[rev-vdW-DF2] bare rutile TiO₂(110), ordered monolayer of the phosphonic acid C7H9O3P (R-PO(OH)2 → RPO3H* + H*, R = benzyl, H* on a surface anion), 3.49 molecules/nm², 2 per cell (remark: this kind of calculation missed its lab check; sensitive to the slab's thickness; such tilts were far too large; protons moved, so the layer isn't quite the equation's product): mean tilt of the tails from the surface normal = 48 degrees